DFT results

With GGA-PBEsol, we obtain for KNa2CuO2 in #107 (pressure: 4 GPa) a volume of 15.1 Å³ per atom.